Computed values

| formula | space group | case | functional | remark | lattice thermal conductivity at 200 K [W/(m K)] | lattice thermal conductivity at 400 K [W/(m K)] | lattice thermal conductivity at 600 K [W/(m K)] |
|---|---|---|---|---|---|---|---|
| 3C-SiC | F-43m | Hf on C's site, neutral, Hf relaxed off the site, like an interstitial beside a vacancy, 1e20 defects/cm³ | r2SCAN + T-matrix and Boltzmann transport | this method missed its lab check; may not be converged in the phonon mesh | 148 | 108 | 86.1 |
| 2H-AlN | - | Ge_Al, defect charge -1, conc. 1E20 cm-3, w/o free-carrier scattering, directional avg. | r2SCAN + T-matrix and Boltzmann transport | this method missed its lab check on dopants that give free carriers; the defect's scattering is probably a little low | 139 | 87.3 | 66.1 |
| C | Fd-3m | interstitial B, charge +1, no free-carrier scattering, 1e20 defects/cm³ | PBEsol (partly with r2SCAN force constants) + T-matrix and Boltzmann transport | the same calculation in r2SCAN missed its lab check on dopants that give free carriers; from a small supercell, whose images affect the defect strongly | 994 | 468 | 402 |
| MgO | Fm-3m | C on O's site, neutral, 2 unpaired electrons, 1e20 defects/cm³ | HSE06 (partly with r2SCAN force constants) + T-matrix and Boltzmann transport | the same calculation in r2SCAN missed its lab check; leaves out scattering by the defect's spin or reorientation; the change in the bonds probably reaches beyond the atoms calculated | 69.5 | 34.5 | 22.3 |
| β-Si3N4 | P63/m | In on Si's site, charge -3, In relaxed off the site, like an interstitial beside a vacancy, no free-carrier scattering, 1e20 defects/cm³, averaged over directions | HSE06 (partly with r2SCAN force constants) + T-matrix and Boltzmann transport | the same calculation in r2SCAN missed its lab check on dopants that give free carriers; the defect's scattering is probably a little low; this method makes the pure crystal's conductivity far too high | 77.8 | 49.5 | 38.2 |
| ZnInGaO4 | R3m, No. 160 | W_Zn, ordered cell, q = +4, no phonon-electron scattering, n_def = 1e20 cm⁻³, isotropic average | HSE06 (partly with r2SCAN force constants) + T-matrix and Boltzmann transport | the same calculation in r2SCAN missed its lab check on dopants that give free carriers; the defect's scattering is probably a little low; the real, disordered material conducts heat much less well | 23.0 | 11.9 | 8.27 |
| wurtzite GaN | P6_3mc, No. 186 | P_N, isotropic average, with 1e20 neutral defects per cm³ | HSE06 (partly with r2SCAN force constants) + T-matrix and Boltzmann transport | the same calculation in r2SCAN missed its lab check | 257 | 122 | 82.1 |
| B4 ZnO | - | As_Zn, defect charge +1, conc. 1E20 cm-3, w/o free-carrier scattering, directional avg. | PBEsol (partly with r2SCAN force constants) + T-matrix and Boltzmann transport | the same calculation in r2SCAN missed its lab check on dopants that give free carriers; the defect's scattering is probably a little low; rough, as an atom is too loosely held to be harmonic; rough, as it relaxed to another structure than r2SCAN's; that move may be an artifact of one k-point | 21.9 | 14.6 | 10.6 |
| zinc-blende GaP | F-43m | O on P's site, charge +1, no free-carrier scattering, 1e20 defects/cm³ | PBEsol (partly with r2SCAN force constants) + T-matrix and Boltzmann transport | the same calculation in r2SCAN missed its lab check on dopants that give free carriers; the defect's scattering is probably a little low; rough, as an atom is too loosely held to be harmonic | 39.1 | 24.4 | 17.9 |
| diamond-cubic Ge | Fd-3m, No. 227 | Hf_Ge, q = 0, Hf displaced into an interstitial–vacancy-like geometry, n_def = 1 × 10²⁰ cm⁻³ | HSE06 (partly with r2SCAN force constants) + T-matrix and Boltzmann transport | the same calculation in r2SCAN missed its lab check; rough, as its electronic state depends on the k-points | 22.0 | 15.0 | 11.9 |